First-principles data

| crystal | space group | theory | result |
|---|---|---|---|
| Mn₂NiAl | I-4m2 | r2SCAN | interband ε2 (0.5 eV) 36; interband ε2 (0.75 eV) 30; interband ε2 (1 eV) 33; interband ε2 (1.25 eV) 29; interband ε2 (1.5 eV) 25; interband ε2 (2 eV) 22 |
| MgZr2Ga | P4/mmm | r2SCAN | interband ε2 (3 eV) 13; interband ε2 (5 eV) 8.5 |